Calculated properties

Calculations on an As-on-Al substitution in tau-MnAl (1 in 16) with GGA-PBEsol (remark: doubtful) yield a total magnetization of the cell of 35.53 μB.
With MS2, we obtain for an ultrathin sheet of Ga2TeSe (space group P3m1) (1 layer) (remark: doubtful: the run may have ended in a false, metastable or unconverged electronic or spin state) an E_vac − E_VBM of 5.27 eV.
Calculations on a neutral missing S atom (5-fold site) in La4MnOS6 (space group P6_3mc) (24-atom cell) with HSE (remark: not the ground state) yield a calculated E_LUMO − E_HOMO of 0.641 eV, a total magnetization of the cell of 10 μB and a maximum local spin moment of 4.534 μB.
Calculations on a neutral Ir vacancy (next to 4 Ir and 6 Si) in Ir3PtNi4Si8 (space group Pm) (32-atom cell) with HSE yield a N(E) within ~0.4 eV of EF of 0.203 states/eV per atom.
With TASK, we obtain for the (101) face of MgS (space group P4_2/mnm) (10.5 Å film) an E_vac − E_VBM of 6.56 eV.
With r²SCAN, we obtain for a neutral F interstitial defect in Cs3RbK2Bi2 (space group P3m1) (32-atom cell, from the pure elements) (remark: doubtful) a formation enthalpy of -4.72 eV.
With GGA-PBEsol, we obtain for a slab cut parallel to the (10-10) plane of Co3AuSn2 (about 11 Å thick (on the ordered crystal's own axes), with Bi for the outermost Sn) a work function Φ of 4.16 eV.
With GGA-PBEsol, we obtain for Mg substituting for Zn in Ba2ZnSi3 (space group Fmmm) (1 in 4) a N(E) within ~0.4 eV of EF of 0.449 states/eV per atom.
Calculations on an ultrathin sheet of CuAlTe2 with HSEsol yield an E_vac − E_VBM of 5.19 eV.
With r²SCAN, we obtain for Ca2Y3LuO8 (space group Cm) a calculated Eg of 3.59 eV.
With vdW-DF2, we obtain for a neutral missing Ca atom in CaZn2Al2 (space group I4/mmm) (25-atom cell) a N(E) within ~0.4 eV of EF of 0.394 states/eV per atom.
Calculations on the (110) surface of Ba5Ca (space group P4/mmm) (10.3 Å film) with vdW-DF-cx yield a work function Φ of 0.71 eV.
With r²SCAN, we obtain for the (11-20) face of SrMgZn2Si2 (space group P-3m1) (4.2 Å film) a surface energy γ of 0.85 J/m^2.
Calculations on a P-on-N substitution in H4MnAs3NS6 (space group R3) (1 in 4) with LDA yield a total magnetization of the cell of 20 μB and a maximum local spin moment of 4.623 μB.
Calculations on a neutral As-on-In antisite (next to 2 As and 2 Sb) in In2Al5AsSb6 (space group Imm2) (28-atom cell) with HSE yield a calculated maximum gap around the Fermi energy of 0.513 eV and a calculated E_LUMO − E_HOMO of 0.513 eV.
With GGA-PBEsol, we obtain for the (001) face of CaAs2 (space group Pnma) (20.7 Å film) a work function Φ of 3.50 eV.